Simulation summary

Nb6CN5 (C2/m) by optB88-vdW (remark: doubtful: the cells may differ in a second way, such as a distortion that only some of them made, so their differences needn't come from the stated change) -> N(E) within ~0.4 eV of EF 0.387 states/eV per atom
Ti3Cu2Al2 (I4mm), -1.5% biaxial strain in the (001) plane by r2SCAN meta-GGA -> mean atomic volume 14.6 Å^3/atom
Pb₂GaNbO₆ (Amm2, no. 38) by DFT (PBEsol) -> crystal density 8.797 g/cm^3, average distance from each atom to its closest neighbor 2.036 Å, unit-cell edge length a 7.919 Å, lattice parameter b 5.645 Å, c-axis lattice parameter 5.684 Å, mean bond length between the Ga site and its 6 nearest neighbours 2.009 Å
ordered Sn₀.₁₂₅Si₀.₃₇₅Ge₀.₅ (P3m1, no. 156), +3.6% biaxial strain in the (0001) plane by DFT (PBE) -> mean atomic volume 25.4 Å^3/atom
SrBiO2I (Cmcm) by r2SCAN+SOC -> isotropic shear modulus μ (Hill approximation) 22.64 GPa, Young's modulus (Voigt–Reuss–Hill average) 57.39 GPa, isotropic Poisson ratio (VRH) 0.268, polycrystalline longitudinal elastic wave velocity vl 3.318 km s⁻¹, vt (polycrystal) 1.869 km s⁻¹, Debye temperature ΘD from the average sound velocity 216.6 K
ScAlGa₂O₆ (R3, no. 146) by AM05 -> me* 0.38 mₑ
LiZn (Pm3̄m, no. 221) by r2SCAN meta-GGA (remark: doubtful: it includes the strain energy of another functional's geometry) -> E_f -0.11 eV per atom
Zr₂WMoS₈ (Pm, no. 6), +3% biaxial strain in the (001) plane, other dimensions held by GFN1-xTB (tight binding) (remark: doubtful: it relaxed to a cell whose proportions differ from the given one's by over 8%) -> strain-induced change in total energy 19.10 meV per atom, average in-plane normal stress (+ tensile, − compressive) 5.003 GPa
In₂GaYN₄ (Pm, no. 6), at 1.5 GPa by r2SCAN meta-GGA -> orientationally averaged effective hole mass (harmonic average) 1.884 mₑ
Sc₂Bi₂AsCl (P3m1, no. 156) by PET-MAD-S 1.6 (machine-learned potential) (remark: doubtful: it includes the strain energy of another functional's geometry) -> E_f -0.69 eV per atom
half-Heusler ZrCoBi, -0.75% uniaxial strain along [110] by DFT (PBEsol) -> strain-induced change in total energy 0.565 meV per atom, axial stress under uniaxial loading (tensile positive) -1.230 GPa
ordered Ta₀.₅Nb₀.₅P (Pmm2, no. 25), +3.6% shear strain between [001] and [010] by SevenNet-0 (machine-learned potential) -> strain-induced change in total energy 6.383 meV per atom, shearing stress (τ) 3.533 GPa